formula  theory  remark  result
KBr(100)/RuSi(100)  r²SCAN+rVV10  -  W<sub>sep</sub> 0.831 J/m²; shortest nearest-neighbour distance across the interface 2.67 Å; interface dipole -1.57 eV
BP(111)B/YOF(0001)  r²SCAN+rVV10  -  W<sub>sep</sub> 0.396 J/m²; shortest nearest-neighbour distance across the interface 3.01 Å; interface dipole 0.0143 eV
Fm-3m KF(100) on Fm-3m LiCl(100)  r²SCAN+rVV10  -  W<sub>sep</sub> 0.358 J/m²; shortest nearest-neighbour distance across the interface 2.69 Å; interface dipole -2.05 eV
Al(100)/YbSi<sub>2</sub>(11-21), coincidence cell 2  r²SCAN+rVV10  -  W<sub>sep</sub> 1.58 J/m²; shortest nearest-neighbour distance across the interface 2.48 Å
Ru(0001)/K<sub>2</sub>O(111)  r²SCAN+rVV10  this method failed a lab check: work of separation  W<sub>sep</sub> 0.643 J/m²
PtS<sub>2</sub>(0001)/Pd<sub>3</sub>P<sub>2</sub>S<sub>8</sub>(0001)  r²SCAN+rVV10  -  W<sub>sep</sub> 0.118 J/m²; shortest nearest-neighbour distance across the interface 3.45 Å; interface dipole 0.125 eV
Ga<sub>4</sub>GeO<sub>8</sub>(001)/TaRuSb(110)  r²SCAN+rVV10  -  W<sub>sep</sub> 2.60 J/m²; shortest nearest-neighbour distance across the interface 1.90 Å; interface dipole 1.19 eV
ZnO(11-20)/AlInN<sub>2</sub>(100) [wurtzite (11-20)], coincidence cell 3  r²SCAN+rVV10  -  W<sub>sep</sub> 3.60 J/m²; shortest nearest-neighbour distance across the interface 1.85 Å; interface dipole -0.382 eV
LiRhO<sub>2</sub>(0001)/ZnGeN<sub>2</sub>(120)  r²SCAN+rVV10  -  W<sub>sep</sub> 1.50 J/m²; shortest nearest-neighbour distance across the interface 1.82 Å; interface dipole -3.29 eV
KF(100)/Li<sub>3</sub>TaO<sub>4</sub>(001)  r²SCAN+rVV10  -  W<sub>sep</sub> 0.516 J/m²; shortest nearest-neighbour distance across the interface 1.96 Å; interface dipole -1.84 eV
Li<sub>2</sub>Te(110)/Li<sub>2</sub>S(110), coincidence cell 4  r²SCAN+rVV10  -  W<sub>sep</sub> 0.402 J/m²; shortest nearest-neighbour distance across the interface 2.44 Å; interface dipole 0.102 eV
CuAlO<sub>2</sub>(01−12) covered by Ru(0001)  r²SCAN+rVV10  this method failed a lab check: a work of adhesion's change between two substrates  W<sub>sep</sub> 1.61 J/m²; min(W<sub>sep</sub>, 2γ_metal) 1.61 J/m²; contact angle 120 deg
Pm-3m TmAu(100) on P42/mnm SnO2(100), fit 3  r²SCAN+rVV10  this method failed a lab check: work of separation  W<sub>sep</sub> 4.72 J/m²
Fe(110)/Na<sub>2</sub>Te(110)  r²SCAN+rVV10  this method failed a lab check: work of separation  W<sub>sep</sub> 1.17 J/m²
cubic CdSe(110)/SrBiO<sub>3</sub>(10-1)  r²SCAN+rVV10  -  W<sub>sep</sub> 0.949 J/m²; shortest nearest-neighbour distance across the interface 2.22 Å; interface dipole 1.78 eV
Fm-3m LiBr(100) on I-4 ZnAl2Se4(100)  r²SCAN+rVV10  -  W<sub>sep</sub> 0.167 J/m²; shortest nearest-neighbour distance across the interface 2.84 Å; interface dipole 0.287 eV
Cr(100)/Ag<sub>3</sub>PS<sub>4</sub>(100)  r²SCAN+rVV10  this method failed a lab check: work of separation  W<sub>sep</sub> 2.46 J/m²
Fm-3m MgO(100) on I4/m Ba2CaWO6(001)  r²SCAN+rVV10  -  W<sub>sep</sub> 1.71 J/m²; shortest nearest-neighbour distance across the interface 2.11 Å; interface dipole 0.341 eV
MoSe<sub>2</sub>(0001)/Ag<sub>2</sub>BaS<sub>2</sub>(0001)  r²SCAN+rVV10  -  W<sub>sep</sub> 0.504 J/m²; shortest nearest-neighbour distance across the interface 2.86 Å; interface dipole -0.321 eV
Tl2PtCl6 (110) [Fm-3m]/CdS (110) [F-43m] junction  r²SCAN+rVV10  -  W<sub>sep</sub> 0.202 J/m²; shortest nearest-neighbour distance across the interface 2.74 Å; interface dipole 0.0580 eV
LiF(100)/Sr<sub>2</sub>Ta<sub>2</sub>O<sub>7</sub>(010)  r²SCAN+rVV10  -  W<sub>sep</sub> 0.490 J/m²; shortest nearest-neighbour distance across the interface 2.07 Å; interface dipole -0.558 eV
cubic ZrO<sub>2</sub>(111)/MgF<sub>2</sub>(100)  r²SCAN+rVV10  -  W<sub>sep</sub> 1.17 J/m²; shortest nearest-neighbour distance across the interface 1.98 Å; interface dipole -0.559 eV
MgS(100)/4H SiC(11-20)  r²SCAN+rVV10  -  W<sub>sep</sub> 2.06 J/m²; shortest nearest-neighbour distance across the interface 2.15 Å; interface dipole -2.07 eV
SrTiO<sub>3</sub>(100)/PrSF(001)  r²SCAN+rVV10  -  W<sub>sep</sub> 0.972 J/m²; shortest nearest-neighbour distance across the interface 2.58 Å; interface dipole 0.315 eV
Pm-3m SrTiO3(110) on R-3m KErS2(10-14)  r²SCAN+rVV10  -  W<sub>sep</sub> 0.821 J/m²; shortest nearest-neighbour distance across the interface 2.18 Å; interface dipole -0.421 eV
BaO(100)/GaP(110), coincidence cell 2  r²SCAN+rVV10  -  W<sub>sep</sub> 0.640 J/m²; shortest nearest-neighbour distance across the interface 1.85 Å; interface dipole -2.60 eV
cubic ZnS(110)/Y<sub>2</sub>O<sub>3</sub>(110)  r²SCAN+rVV10  -  W<sub>sep</sub> 1.45 J/m²; shortest nearest-neighbour distance across the interface 1.94 Å; interface dipole 2.52 eV
TiN(100)/SiC(110) (F-43m)  r²SCAN+rVV10  this method failed a lab check: work of separation  W<sub>sep</sub> 2.47 J/m²
Fm-3m LaS(100) on Pnma Ni3B(011), fit 2  r²SCAN+rVV10  -  W<sub>sep</sub> 2.80 J/m²; shortest nearest-neighbour distance across the interface 2.18 Å; work function difference (LaS minus Ni<sub>3</sub>B) -2.87 eV
R-3m Y2C(0001) on Fm-3m CoSi2(111)  r²SCAN+rVV10  -  W<sub>sep</sub> 3.04 J/m²; shortest nearest-neighbour distance across the interface 2.78 Å; work function difference (Y<sub>2</sub>C minus CoSi<sub>2</sub>) -1.21 eV
YSb(100)/SrS(100), coincidence cell 2  r²SCAN+rVV10  this method failed a lab check: work of separation  W<sub>sep</sub> 0.426 J/m²
NdGaO<sub>3</sub>(100)/GdAlO<sub>3</sub>(001)  r²SCAN+rVV10  -  W<sub>sep</sub> 3.60 J/m²; shortest nearest-neighbour distance across the interface 1.89 Å; interface dipole 0.660 eV